Computed values

Compound & System & Theory & Remark & Result \\
\hline
bare Cu(111) & (diisopropylamino)silane adsorbed, 0.88 nm² cell & transition-state theory on rev-vdW-DF2//r2SCAN+rVV10 & this method missed its lab check on desorption & Arrhenius activation energy of molecular desorption (250 °C) 0.73 eV; log10 of the rate constant of molecular desorption in s⁻¹ (150 °C) 10.0; log10 of the rate constant of molecular desorption in s⁻¹ (250 °C) 11.7; log10 of the rate constant of molecular desorption in s⁻¹ (350 °C) 12.8 \\
gas-phase dissociation AlMe3(OMe2) → AlMe2(OMe2) + CH3 & - & PBE0-D3(BJ)//ωB97X-D3(BJ) & not checked against measurements & bond dissociation energy at 0 K 3.53 eV \\